Computed values

HfHo2N2O2 [No. 55]; r2SCAN (remark: 4f moments left out); magnetic moment 0.00 μ_B/atom
CsBa2Pd2Si15 [R3]; r2SCAN; magnetic moment 0.00 μ_B/atom
Ge2O5Sn6Ti2 [No. 4]; r2SCAN; magnetic moment 0.00 μ_B/atom
Ag2Se4SiSr [No. 121]; r2SCAN; magnetic moment 0.00 μ_B/atom
CuInS2 [No. 156]; r2SCAN; magnetic moment 0.00 μ_B/atom
Ba6S15SeV4 [No. 161]; r2SCAN; magnetic moment 0.00 μ_B/atom
OsSb2Ta8W [No. 115]; r2SCAN+rVV10; magnetic moment 0.00 μ_B/atom
HgSb [No. 61]; r2SCAN+rVV10; magnetic moment 0.00 μ_B/atom
Co8Mn3ScSi4 [No. 221]; r2SCAN; magnetic moment 1.00 μ_B/atom
LiGaTi2O6 [P1]; r2SCAN; magnetic moment 0.00 μ_B/atom
NiMn(BO3)2 [R-3]; r2SCAN+U; magnetic moment 0.10 μ_B/atom
B2MnMo2 [No. 127]; r2SCAN; magnetic moment 0.00 μ_B/atom
pyrite-type F2Pd; r2SCAN; magnetic moment 0.00 μ_B/atom
Bi2Co3CuSnZr3 [No. 156]; r2SCAN+rVV10; magnetic moment 0.00 μ_B/atom
La3O7W [No. 11]; r2SCAN+U; magnetic moment 0.00 μ_B/atom
La8O51Ti3W13 [No. 156]; r2SCAN; magnetic moment 0.00 μ_B/atom
Hf4IrPt3Sn4 [No. 215]; r2SCAN; magnetic moment 0.00 μ_B/atom
Al5CaLa3O10Si6Th4Zn [No. 160]; r2SCAN; magnetic moment 0.00 μ_B/atom
NbTe3I [P-1]; r2SCAN+rVV10; magnetic moment 0.00 μ_B/atom
Ba2InO6Ta [No. 225]; HSE06; magnetic moment 0.00 μ_B/atom
BiLa6Mg23 [No. 225]; r2SCAN; magnetic moment 0.00 μ_B/atom
Fe2Ir [No. 63]; r2SCAN; magnetic moment 2.34 μ_B/atom
CoFe2Ni [No. 225]; r2SCAN; magnetic moment 2.21 μ_B/atom
Cu5H10K7Si5 [No. 150]; HSE06; magnetic moment 0.00 μ_B/atom